Computed values

compound	functional	remark	fragmentation energy at 0 K [eV]
gas-phase bond cleavage in AsH$_{2}$Br⁻ yielding AsH$_{2}$ + Br⁻	ωB97M-V//ωB97X-D3(BJ)	not checked against measurements	0.38
gas-phase dissociation SnMe2Et⁻ → SnMe2 + C2H5⁻	ωB97M-V//ωB97X-D3(BJ)	not checked against measurements	3.30